Crystal	Space group	Case	Theory	Remark	Result
an extra Ir atom in hydrogenated amorphous silicon carbonitride (SiCN:H) with 39% H	-	mean over cells' lowest sites	r2SCAN+rVV10 on r2SCAN geometries	not checked against measurements; the glass is a bond-switching model; inside a band	charge-state transition level (1+/3+) referenced to the VBM -0.46 eV
polar orthorhombic (Pca21) HfO2 with Y on 6.25% of the cation sites and compensating vacancies on 1.56% of the O sites	-	(111) film at +3% biaxial strain, one quasi-random Hf30Y2O63 cell, single domain, axis 1 the long one and 3 along the polarization as counted from fluorite	DFT-LDA	not checked against measurements	stress-form piezoelectric constant (e31) -2.60 C/m2; stress-form piezoelectric constant (e32) -1.95 C/m2; stress-form piezoelectric constant (e15) -0.40 C/m2; stress-form piezoelectric constant (e24) 0.78 C/m2
InGaZnO4 in a low-density amorphous state at 4.75 g/cm³	-	O atom (neighbours Ga at 1.86 Å (which has 4 O), Zn at 1.99 Å (4 O), In at 2.13 Å (5 O); 1.7 Å from the defect) at an O vacancy (charge +2; the missing O was bonded to 1 In, 1 Ga and 1 Zn; nearest metals Zn at 2.0 Å, In at 2.3 Å, Ga at 2.9 Å, Zn at 3.2 Å and Ga at 3.3 Å), 1 eV smearing, energy calibration from the experimental ZnO peak position	r2SCAN with a full core hole	such values missed their lab check; a learned potential made the glass	leading-edge position of the O K-edge XAS at σ_abs = 0.25 Mb 531.76 eV; O K-edge XAS intensity-weighted average energy (IWAE, 528–548 eV) 538.52 eV; position of the 1st of 3 absorption peaks at the O K edge 534.7 eV; photon energy of O K-edge absorption peak 2 of 3 542.3 eV; oxygen K-edge NEXAFS peak position (3rd peak out of 3) 546.4 eV
aqueous SiF2-O in the ring SiF2O(SiH2O)3	-	before any attack on the bond shown by the dash	B3LYP-D4/C-PCM	-	Si–O(leaving group) distance 1.593 Å
WCl5* + SiI3* → WCl4* + SiClI3* step on the (112) surface of tetragonal WSi2 with Si termination	-	-	harmonic transition-state theory on optB88-vdW//rev-vdW-DF2	the same calculation in rev-vdW-DF2 missed its lab check on barriers; a much lower path may exist; a reactant or product has no intact minimum; further bonds break past the saddle	log10(k_f/s⁻¹) at 200 °C, per site at unit coverages 0.2; log10(k_f/s⁻¹) at 300 °C, per site at unit coverages 2.4; log10(k_f/s⁻¹) at 400 °C, per site at unit coverages 4.0
Al2O3/SiO2 gate stack on Si(001)	-	O atom (bonded to 2 Si at 1.61 to 1.65 Å with an angle of 138°; 3.4 Å from the defect's centre; 0.8 Å into the amorphous SiO2 from the Si/SiO2 interface at the channel's lower face) at a Si dangling bond (backed by three Si) (charge 0; spin moment 1 μB; 0.7 Å into the Si from the Si/SiO2 interface at the channel's lower face) in a stack	r2SCAN ΔSCF on HSE06 geometries	atoms' shifts narrowly missed their lab check; one small model of the interface; the mean of any spin-split line	O 1s binding energy shift with respect to the same atom without the defect -0.02 eV
interstitial O atom near the interface of a Si4O5N2 layer on Si(001)	-	8.1 Å into the Si from interface 1, bonded to 2 Si at charge 0	HSE06 hybrid DFT	one site in one model	M_tot (spin) for charge state 0 0.00 μB; d(O–Si), shortest bond of the O atom, q = 0 1.617 Å; partial charge of the oxygen atom from intrinsic atomic orbitals, charge state 0 -0.92 e
Si-Ge oxidation reaction of SiH2(OH)-GeH3 (a molecular model of SiGe) with aqueous peroxyacetic acid	-	+3 explicit H2O, 1 M etchant, 1-step oxidation, alternative to the lowest route found	ωB97M-V/SMD//B3LYP-D4	this method missed its lab check; ωB97M-V's barriers for Ge and SiGe are far above those from measured etch rates	overall free-energy barrier ΔG‡ (25 °C, largest climb from the reactants or any earlier minimum) 95.9 kJ mol⁻¹
SiH3I(ads) → SiH3(ads) + I(ads) on Si-terminated CoSi2(111)	-	-	RPBE//rev-vdW-DF2	-	transition-state energy relative to the gas-phase reactant 0.90 eV
alpha-Al2O3	R-3c	interstitial Cu, charge +2, spin 1/2, about Ci symmetry, nucleus: O with 4 Al at 1.89 to 2.08 Å and 1 Cu at 2.06 Å, 2.06 Å from the atom with the most spin, mean of 2 alike	DD-PBE0 on HSE06 geometries	-	a_iso(¹⁷O) 4.17 MHz; ¹⁷O anisotropic hfi parameter (A∥ − a)/2 -0.63 MHz; ¹⁷O nuclear quadrupole coupling e²Qq/h 2.05 MHz; spin density integrated over the atom's Voronoi cell -0.005 electrons
amorphous HfO2 with 6.7 OH per nm²	-	Hf atom (bonded to 3 N and 5 C, and to O of the surface) of intact adsorbed HfCp(NMe2)3, coverage 0.84 per nm²	r2SCAN+rVV10	one small patch, and a learned potential made the glass; at best metastable, as a reacted form is lower; a bond of the surface opens	min. Hf-N bond distance 2.08 Å; longest Hf-N bond distance 2.30 Å; min. Hf-C bond distance 2.55 Å; longest Hf-C bond distance 2.62 Å; Hf–O(surf) bond length 2.14 Å; height along the surface normal, measured from the adsorbate-free slab's topmost heavy atom 1.9 Å
the gas-phase reaction CH2F2 → CHF + HF	-	-	rev-vdW-DF2//PBE0-D3(BJ)	not checked against measurements	heat of reaction, ΔH, at 298 K 336.9 kJ mol⁻¹